Computed values

1. Si4C [Imm2], neutral copper interstitial, 30-atom simulation cell: GFN1-xTB (tight binding) density of states within about 0.4 eV of the Fermi level 0.131 states/eV per atom
2. Ta2VO6 (tantalum vanadium oxide) [C2/m], (0 1 0) surface plane, thickness t = 7.4 Å: DFT-LDA electron affinity 3.33 eV
3. intermetallic MnFeAl2(1 1 0) surface [Fm-3m], thickness t = 4.1 Å: DFT (PBEsol) surface energy 1.91 J/m²
4. SrAcO2I [I4mm]: DD-r2SCANH computed band gap 5.28 eV
5. PtPd12Bi3 [P4/mmm]: r2SCAN meta-GGA density of states within about 0.4 eV of the Fermi level 0.695 states/eV per atom
6. BaSrSi [F-43m], (110) surface, 10.9 Å film: HSE06 hybrid DFT ionization energy 2.76 eV
7. FePt5 [P4/mmm], (110) surface, 7.7 Å film: MEAM (force field) surface energy 2.41 J/m²
8. Be3Nb [R-3m], neutral Be vacancy (site 3 of 3), 48-atom cell, Nb-rich: HSE06 hybrid DFT (remark: doubtful: it includes the strain energy of another functional's geometry) formation energy 2.55 eV
9. Ti2FeRh2CuAl2 [P-4m2], neutral titanium-on-iron antisite defect, 32-atom simulation cell: r2SCAN meta-GGA (remark: doubtful) density of states within about 0.4 eV of the Fermi level 0.445 states/eV per atom, spin polarisation near the Fermi level 13.09 %, net spin moment of the cell 3.604 μB, largest spin moment on one atom 1.629 μB
10. Ge7SSe2Te4 [Cm], neutral germanium-on-selenium antisite defect (3-fold site), 42-atom simulation cell: DD-RSH-CAM+SOC (remark: doubtful) computed gap between filled and empty levels 0.153 eV
11. CaNiCN, (100)-cut slab, ~9 Å thick, indexed on the ordered crystal's axes, outermost Ca replaced by Pb: DFT (PBEsol) mean distance to the nearest neighbour 1.739 Å, height between the outermost atoms 10.32 Å, distance from a replaced site to the nearest atom of the rest of the film 2.694 Å
12. ordered Sn0.5Ge0.5Se2 [C2/c]: HSE12 computed band gap 1.14 eV